Na2AgAuTe2 (Pmmn) by r²SCAN -> energy relative to the P-6m2 order 3.156 meV/atom
HfZrSbAs (P-3m1) by HSE06 (remark: doubtful: it includes the strain energy of another functional's geometry) -> energy relative to the P-6m2 order 1.377 meV/atom